We ran r2SCAN+D3(BJ) on orthorhombic TaIrTe4 (space group Pmn21) and found that its E_form is -0.42 eV atom⁻¹.

We ran PBE on trigonal CdMnTe2 (space group P3m1) (remark: not the ground state) and found that its lowest zone-center optical phonon frequency (negative if imaginary) is 32.09 cm⁻¹.

We ran LDA on tetragonal InSnTe2 (space group P4/mmm) and found that its D(E) averaged from about 0.2 eV below to about 0.2 eV above E_F is 0.419 states/eV per atom and its average band velocity magnitude at E_F is 6.127 10⁵ m/s.

We ran WC on rhombohedral AlCu (space group R-3m) (lattice fixed to that of PtCu) and found that its D(E) averaged from about 0.2 eV below to about 0.2 eV above E_F is 0.342 states/eV per atom and its average band velocity magnitude at E_F is 8.843 10⁵ m/s.